{"compound": "Rb2SCl4", "space_group": "I4/mmm", "method": "diffusion Monte Carlo on cohesion (with LDA's fixed nodes)", "diffusion Monte Carlo cohesive energy [eV atom⁻¹]": 2.70}
{"compound": "cubic strontium difluoride", "method": "diffusion Monte Carlo on cohesion (with LDA's fixed nodes)", "diffusion Monte Carlo cohesive energy [eV atom⁻¹]": 5.41, "experiment": "cohesive energy 5.28 eV per atom (heats of formation)"}
{"compound": "ZrP2O5F4", "space_group": "P21/m", "method": "diffusion Monte Carlo on cohesion (with LDA's fixed nodes)", "diffusion Monte Carlo cohesive energy [eV atom⁻¹]": 5.58}
{"compound": "CaB2C2", "space_group": "I4/mcm", "method": "diffusion Monte Carlo on cohesion (with LDA's fixed nodes)", "diffusion Monte Carlo cohesive energy [eV atom⁻¹]": 6.24}
{"compound": "beryllium selenide (BeSe)", "space_group": "P63/mmc", "method": "diffusion Monte Carlo on cohesion (with LDA's fixed nodes)", "diffusion Monte Carlo cohesive energy [eV atom⁻¹]": 3.36, "experiment": "BeSe (F-43m): cohesive energy 725 kJ/mol (heats of formation)"}
{"compound": "Na2TeI6", "space_group": "P21/c", "method": "diffusion Monte Carlo on cohesion (with LDA's fixed nodes)", "diffusion Monte Carlo cohesive energy [eV atom⁻¹]": 2.10}
{"compound": "ZrTiO4", "space_group": "P2/c", "method": "diffusion Monte Carlo on cohesion (with LDA's fixed nodes)", "diffusion Monte Carlo cohesive energy [eV atom⁻¹]": 7.02}
{"compound": "AlSi5B23", "space_group": "P1", "method": "diffusion Monte Carlo on cohesion (with LDA's fixed nodes)", "diffusion Monte Carlo cohesive energy [eV atom⁻¹]": 5.72}
{"compound": "molybdenum dinitride (MoN2)", "space_group": "P-6m2", "method": "diffusion Monte Carlo on cohesion (with LDA's fixed nodes)", "diffusion Monte Carlo cohesive energy [eV atom⁻¹]": 5.38}
{"compound": "Cs4BaI6 (cesium barium iodide)", "space_group": "R-3c", "method": "diffusion Monte Carlo on cohesion (with LDA's fixed nodes)", "diffusion Monte Carlo cohesive energy [eV atom⁻¹]": 3.13}
{"compound": "Be4SiC3", "space_group": "R-3m", "method": "diffusion Monte Carlo on cohesion (with LDA's fixed nodes)", "diffusion Monte Carlo cohesive energy [eV atom⁻¹]": 5.16}
{"compound": "lithium alanate (LiAlH4)", "space_group": "P21/c", "method": "diffusion Monte Carlo on cohesion (with LDA's fixed nodes)", "diffusion Monte Carlo cohesive energy [eV atom⁻¹]": 2.66}